First-principles data

According to HISS, a dangling-bond center on nitrogen bonded to two silicon atoms in the interfacial region of SiO2 on Si3N4 (2.9 Å into the amorphous Si3N4 from interface 2) (remark: one site in one model; the same calculation in HSE06 missed its lab check) has a transition level above valence band of amorphous Si3N4 (0/-1) of 1.92 eV.